DFT results

Within r2SCAN+rVV10, Be3CaO4 in I-42m is found to have a mean electron mass of 0.51 electron masses.
Within HSE06@PBE, lead diselenite (PbSe2O5) in #14 (-1% strain applied along the [010] axis) is found to have a calculated band gap of 4.47 eV.
ZrMoSi4 in #3 (-1.6% strain applied along the [001] axis) was studied in GGA-PBE, where its longest distance from Zr to its first shell of neighbours equals 3.311 Å and its mean transverse strain equals 0.320 %.
Within PBE+U, MgAgFeF6 in #150 is found to have a lattice constant a of 9.178 Å and a lattice constant c of 4.922 Å.